Calculations on Sc3Sb2S [Immm] (on the lattice of Sc3As2S) with hybrid DFT (HSE06) yield a lowest zone-centre optic mode frequency (negative when imaginary) of 57.78 cm-1.

With DD-RSH-CAM, we obtain for monoclinic SOI2 [P21/m] a computed minimum direct band gap of 2.402 eV.

With hybrid DFT (HSE06), we obtain for SrZrPd2 [P4/mmm] a B0 of 75 GPa.

Calculations on tetragonal CaAuGaAl2 [I4mm] with WC yield an enthalpy of formation of -0.58 eV/atom.

Calculations on trigonal AgCuF6 [P312] with DFT-PBEsol yield a magnetic moment of 0.00 μB/atom.

Calculations on rhombohedral Pb3Bi2Se6 [R-3m] with r2SCAN+rVV10 yield a lowest zone-centre optic mode frequency (negative when imaginary) of 21.61 cm-1.

Calculations on delta′-niobium nitride [P63/mmc] (+1.5% strain along the [1-100] axis, no transverse cell relaxation) with TPSS yield a DOS near EF (about ±0.2 eV) of 0.207 states/eV per atom and a ⟨vF⟩ of 4.410 10⁵ m/s.

Calculations on orthorhombic Sn3Si6C [Imm2] (P = 2 GPa) with DFT (r2SCAN) yield a longest Sn bond length in the first coordination shell of 2.548 angstrom and a relative volume variation of -2.310 %.

Calculations on cubic copper selenophosphate [P-43m] with DFT-PBEsol yield a VRH Poisson's ratio of 0.355, a polycrystalline longitudinal sound velocity of 4.357 km s⁻¹, a vt (polycrystal) of 2.067 km s⁻¹ and an elastic Debye temperature θD of 254.2 K.

Calculations on tetragonal TaGeP [P4/nmm] with hybrid DFT (HSE06) yield a single-crystal elastic constant C33 of 440.7 GPa, a single-crystal elastic constant C44 of 101.7 GPa, a VRH Poisson's ratio of 0.221, a polycrystalline longitudinal sound velocity of 5.852 km s⁻¹, a vt (polycrystal) of 3.503 km s⁻¹ and an elastic Debye temperature θD of 460.2 K.

With rVV10, we obtain for Al4S4TeSe [Cm] an average volume per atom of 23.4 Å³ per atom.

Calculations on cubic RhIn2 [Fm-3m] with DFT (LDA) yield a DOS near EF (about ±0.2 eV) of 0.501 states/eV per atom, a ⟨vF⟩ of 8.646 10⁵ m/s, a G_Hill of 32.29 GPa, a Young's modulus (Voigt–Reuss–Hill average) of 88.80 GPa, a single-crystal elastic constant C11 of 160.2 GPa and a single-crystal elastic constant C12 of 97.47 GPa.

With SG4, we obtain for trigonal CaBiAsO6 [P312] (-0.5% isotropic strain within the (11-20) plane) a direction-averaged optical dielectric constant of 4.247 and an orientationally averaged refractive index in the long-wavelength limit of 2.061.

With DFT (LDA), we obtain for tetragonal W2CuNi [P4/mmm] an average volume per atom of 13.0 Å³ per atom.

With BEEF-vdW, we obtain for hexagonal Ti6Se5O [P-62m] (remark: doubtful: the cell and its end members may not have kept one structure) a mixing energy relative to TiO and TiSe in the P-6m2 structure of 155.8 meV per atom.

With DFT (r2SCAN), we obtain for orthorhombic Sr3SSe2 [Immm] a computed minimum direct band gap of 3.133 eV.

Calculations on CsRbGe2F6 [Pm] with WC yield an enthalpy of formation of -2.46 eV/atom.

Calculations on trigonal Zr4In2CO [P-3m1] with PET-OMat-S (machine-learned potential) (remark: without LO-TO splitting) yield a highest phonon wavenumber at q = 0 (without LO–TO splitting) of 572 cm-1.

With PET-OMat-S (machine-learned potential), we obtain for tetragonal ZrRhPtIn [I-4m2] an enthalpy of formation of -0.78 eV/atom.

With PET-MAD-S 1.6 (machine-learned potential), we obtain for monoclinic TaNb3V [Cm] a B0 of 129 GPa.

With WC, we obtain for hexagonal calcium hydride (relaxed from Cmcm) a computed minimum direct band gap of 2.184 eV.

Calculations on cubic NbRuP [F-43m] with hybrid DFT (HSE06) yield an average electron effective mass of 0.28 m_e.

Calculations on monoclinic Sn3PbS2Se2 [C2/m] with DFT (r2SCAN) yield an average volume per atom of 26.4 Å³ per atom.

With RPA@r2SCAN, we obtain for trigonal Hf2N2Se [P-3m1] a ΔE (vs. P63/mmc phase) of 16.61 meV per atom.